DFT results

PBEsol+D3 run on Al1 Bi2 Ga1 Sn1 in P4/nmm, m/n superlattice, m = 1, n = 1 finished: formation energy = 0.12 eV/atom
TM run on Ag2 As1 Ba1 Sb1 in P4/mmm, m/n superlattice, m = 2, n = 2 (remark: doubtful: it includes the strain energy of another functional's geometry) finished: formation energy = -0.49 eV/atom
SevenNet-0 (machine-learned potential) run on Ge4 Ni1 Pt1 in P2/m, m/n superlattice, m = 1, n = 1 finished: formation energy = -0.27 eV/atom
DFT (r2SCAN) run on Rb2ZrI3Br3 in R3m, 1 + 1 superlattice finished: formation energy = -1.77 eV/atom
hybrid DFT (HSE06) run on Si1 Ti1 Zr1 in Pma2, m/n superlattice, m = 2, n = 2 finished: formation energy = -0.64 eV/atom
hybrid DFT (HSE06) run on Ag1 Si1 Y1 in P6_3/mmc finished: formation energy = -0.61 eV/atom
DFT (r2SCAN) run on Ni3HgAlGa in Pmmm, 2 + 2 superlattice finished: formation energy = -0.30 eV/atom
DFT (PBEsol) run on Co5 W1 in Cmmm finished: formation energy = 0.00 eV/atom
DFT (r2SCAN) run on Al1 Ru1 Ti1 in Pmmm, m/n superlattice, m = 1, n = 1 finished: formation energy = -0.59 eV/atom
PET-MAD-S 1.6 (machine-learned potential) run on Al1 Ga1 Os8 in P4/m, m/n superlattice, m = 1, n = 1 finished: formation energy = 0.13 eV/atom
r²SCAN+D3(BJ) run on As1 Bi1 Ge2 Se2 in P2_1/m, m/n superlattice, m = 2, n = 2 finished: formation energy = -0.09 eV/atom
WC run on Ca4 Cd1 Pb1 Sn1 in R3m, m/n superlattice, m = 1, n = 1 finished: formation energy = -0.60 eV/atom
MACE-MPA-0 (machine-learned potential) run on C1 Ge1 Sn1 in I4_1md finished: formation energy = 0.61 eV/atom
DFT (r2SCAN) run on Ir1 Sn4 in Ccce finished: formation energy = -0.15 eV/atom
DFT-LDA run on Ba1 O4 Sr1 in C2/m, m/n superlattice, m = 1, n = 1 (remark: doubtful: it includes the strain energy of another functional's geometry) finished: formation energy = -2.21 eV/atom
TM run on Fe1 Ta2 W1 in P4/mmm (remark: doubtful: it includes the strain energy of another functional's geometry) finished: formation energy = -0.09 eV/atom
LAK run on Cu3Li in Pm-3m (remark: doubtful: it includes the strain energy of another functional's geometry) finished: formation energy = 0.01 eV/atom
DFT (r2SCAN) run on Ge1 Pd2 Si1 Ti2 in Pmc2_1, m/n superlattice, m = 4, n = 4 finished: formation energy = -0.81 eV/atom
hybrid DFT (HSE06) run on beta-RbCuC2 finished: formation energy = 0.24 eV/atom
DFT (r2SCAN) run on ZnSnGePBi in P1 finished: formation energy = 0.11 eV/atom
DFT (r2SCAN) run on Ba1 Se4 Sr1 Te2 in P-4, m/n superlattice, m = 1, n = 1 finished: formation energy = -1.19 eV/atom
DFT (r2SCAN) run on As1 Ca1 H1 in R3m finished: formation energy = -0.82 eV/atom
DFT (PBEsol) run on Cr1 Ru2 Zn2 in I4/mmm finished: formation energy = 0.00 eV/atom
DFT (PBEsol) run on Pt1 Ti3 in Pm-3m finished: formation energy = -0.50 eV/atom
PET-OMAD-S (machine-learned potential) run on Ag1 Hf4 Hg1 N2 in P-3m1, m/n superlattice, m = 2, n = 2 finished: formation energy = -1.05 eV/atom
MACE-MPA-0 (machine-learned potential) run on Fe4CoIr7 in Cmmm (remark: not the ground state) finished: formation energy = -0.01 eV/atom
rMS-RPBEl run on Au1 Cd1 Ti2 in P2_1/m, m/n superlattice, m = 2, n = 2 (remark: doubtful: it includes the strain energy of another functional's geometry) finished: formation energy = -0.28 eV/atom
DFT (PBEsol) run on Ge1 Ni2 Si1 Ti2 in Pmc2_1, m/n superlattice, m = 4, n = 4 finished: formation energy = -0.83 eV/atom
DFT-LDA run on Ge1 S4 Sc6 Si1 in Pmmn, m/n superlattice, m = 2, n = 2 (remark: doubtful: it includes the strain energy of another functional's geometry) finished: formation energy = -1.76 eV/atom
DFT (PBEsol) run on Al1 Ga1 La2 Mg2 Y2 in P4mm, m/n superlattice, m = 1, n = 1 finished: formation energy = -0.30 eV/atom
SCAN+rVV10 run on SiGeS2Se2 in C2/m, 2 + 2 superlattice (remark: doubtful: it includes the strain energy of another functional's geometry) finished: formation energy = -0.47 eV/atom
DFT (r2SCAN) run on SrY2Se2S2 in P2/m, 1 + 1 superlattice finished: formation energy = -2.34 eV/atom